DFT results

1. amorphous SiO₂ slab bearing 4.1 OH per square nanometer of surface, band of the antisymmetric deformation of CH3 bonded to Si (4 modes per cell) at the reacting site before the step O-H* + O-SiMe2(NMe2)* → (O)2SiMe2* + HNMe2 (earlier: SiMe2(NMe2)2 binds at O-H and loses NMe2 as HNMe2), 1.5 nm² supercell: DFT (PBEsol) (remark: not checked against measurements; one small patch, and a learned potential made the glass; rough, from few k-points) in-plane IR intensity per cell (x + y) 13 km/mol
2. hexagonal ZnO (P6₃mc), wurtzite phase, under uniaxial tensile stress in the [0001] direction: RPBE (remark: not checked against measurements) engineering strain corresponding to the ideal tensile strength 12.5 %
3. polar orthorhombic (Pca21) Hf0.5Zr0.5O2 with La on 6.25% of the cation sites and P on 6.25% of the cation sites, stress-free, one quasi-random Hf14Zr14La2P2O64 cell, single domain, axis 1 the long one and 3 along the polarization as counted from fluorite: r2SCAN+rVV10 (remark: not checked against measurements; the polar phase is strongly distorted; a more distorted form of the stress-free polar phase is lower; uncertain, as one strain is very soft; functionals disagree widely) d33 -0.4 pm/V
4. amorphous In-Ga-Zn-O (In:Ga:Zn = 1:3:2), O atom (bonded to 3 Ga and 1 Zn; to 3 Ga without the defect; 3.72 Å from the defect) at interstitial H (charge -1; as a hydroxyl; nearest metals Zn at 2.2 Å, Ga at 2.5 Å, Ga at 2.7 Å, In at 2.8 Å and Ga at 3.0 Å): DFT (r2SCAN) (remark: such values missed their lab check; a learned potential made the glass; it may ionize in a larger cell; metals trap two of the electrons, and in HSE06 such forms are almost never as stable as charge +1; includes a lasting rearrangement of the glass) ¹⁷O C_Q 3.82 MHz, electric field gradient asymmetry parameter 0.38
5. β-Si₃N₄(0001) surface with OH and NH densities of 6.0 and 6.0 nm⁻², respectively, MoCl5 adsorbed on a full inhibitor layer of (dimethylamino)trimethylsilane (bound by SiMe3(NMe2) + H* → SiC3H9* + C2H7N; 2.0 per nm²), less one molecule per cell,, 1.50 nm² surface unit cell, gas-phase pressure of 10 Pa: transition-state theory on rev-vdW-DF2//r2SCAN+rVV10 (remark: not checked against measurements; the slab has a lower form; with estimated vibrations) base-10 logarithm of the equilibrium fractional coverage of the intact adsorbate at 400 °C, without reactions -4.9
6. individual copper atom adsorbed on W(110) bearing a (2×1) adlayer of oxygen in threefold-coordinated hollows at half-monolayer coverage: transition-state theory on rev-vdW-DF2 with r2SCAN+rVV10's prefactor (remark: the same calculation in r2SCAN+rVV10 missed its lab check on barriers) site-to-site jump frequency per path along the second-easiest direction at 25 °C 4.8e-16 s⁻¹, site-to-site jump frequency per path along the second-easiest direction at 100 °C 1.6e-10 s⁻¹, site-to-site jump frequency per path along the second-easiest direction at 250 °C 0.00033 s⁻¹, site-to-site jump frequency per path along the second-easiest direction at 400 °C 1.0 s⁻¹
7. bare TiN(100), reaction Ru(tmm)(CO)3 → Ru(tmm)(CO)2* + CO* (Ru(tmm)(CO)3 = tricarbonyl(trimethylenemethane)ruthenium) at a full inhibitor layer of bis(dimethylamino)dimethylsilane (bound by SiMe2(NMe2)2 → SiC4H12N* + C2H6N*; 1.1 per nm²), 1.78 nm² cell, gas at 10 Pa: transition-state theory on r2SCAN+rVV10 (remark: not checked against measurements; its electronic state is in doubt; no saddle was found; the products lie above the transition state; with estimated vibrations) log10 of the forward turnover frequency in s⁻¹ at 250 °C, neglecting the reverse reaction -3.1
8. bare Si(100)-p(2x2) slab with buckled dimers compared with an amorphous Al₂O₃ slab terminated by 7.2 OH per nm², initial uptake of SiCl4 with no inhibitor, precursor partial pressure 10 Pa: transition-state theory on rev-vdW-DF2//r2SCAN+rVV10 (no better than guessing on published processes) (remark: this method missed its lab check on sticking probabilities; first steps on ideal surfaces, not a film's selectivity; one patch of a glass that a learned potential made; the limits are for a further step that takes 1 s or no time; the slab has a lower form; this approach missed its lab check on selectivity; uptake on Al2O3 may be too high; uptake on bare Si may be too low) lower limit of the log10 uptake rate ratio (bare Si/Al₂O₃) at 600 °C -2.4, upper limit of the log10 uptake rate ratio, bare Si vs. Al₂O₃, at 600 °C -1.0
9. rock salt MgO, point defect Ba_{Mg}, zero net charge: PBEsol (partly with r2SCAN force constants) + T-matrix (remark: not checked against measurements) phonon-scattering resonance frequency f_res 3.2 THz
10. reaction cyclo[CH(Si)CHCHCHCH]* → (Cp)* + Si* on Si-terminated MnP-type RhSi(011) (axes b < a < c): r2SCAN+rVV10//rev-vdW-DF2 (remark: not checked against measurements) reaction energy for separately adsorbed reactants and products -0.02 eV
11. substitutional aluminum on the indium site with additional hydrogen in the vicinity of the amorphous Al₂O₃/bixbyite In₂O₃(001) interface, located in bixbyite-type In₂O₃ at a distance of 3.7 Å from interface 1: hybrid DFT (HSE06) (remark: one site in one model) spin-only total magnetic moment of the supercell, charge state +1 0.00 Bohr magnetons
12. one Ag atom on suspended graphene with a C mono-vacancy under 4% tensile biaxial strain, adsorption configuration, supercell of 71 atoms excluding the adatom: r2SCAN+rVV10 work function of the atom-bearing side 4.22 eV
13. amorphous Ta2O5 with 4.7 OH per nm², reaction Ru(C6H6)(chd) → Ru(C6H6)* + chd (Ru(C6H6)(chd) = (benzene)(1,3-cyclohexadiene)ruthenium), 1.27 nm² cell: rev-vdW-DF2//r2SCAN+rVV10 (remark: not checked against measurements; one patch of a glass that a learned potential made; the slab has a lower form) reaction energy before product desorption, relative to the separated reactants 0.81 eV, energy of the separated products relative to the separated reactants 1.33 eV, product desorption energy 0.52 eV
14. the reaction Ru(chd)(CO)3(g) + SiH3CH3(g) → RuSi(s) + chd(g) + 1/6 C6H6(g) + 3 CO(g) + 5/2 H2(g), chd: 1,3-cyclohexadiene: CCSD(T) with measured sublimation enthalpies and rev-vdW-DF2's formation energy of the solid reaction enthalpy ΔH at T = 298 K 1.06 eV
15. monoclinic HfO₂, point defect Na_{Hf}, spin magnetic moments of 2 and 1 μB in charge states +1 and 0, respectively: DFT (r2SCAN) (remark: the same atoms are lower as another defect; one charge would lose its carrier to a band; this method missed its lab check) (0/+1) charge transition level above the VBM -0.03 eV, (0/+1) charge transition level below the CBM 4.62 eV
16. diamond cubic Si (Fd-3m), Se on Si's site next to interstitial O, charge 0, Cs symmetry, local vibrational mode: the highest of 2, an asymmetric Si-O-Si stretch: DFT (r2SCAN) change in harmonic vibrational frequency upon ¹⁸O labeling of the ¹⁶O atom of the defect -50.3 cm-1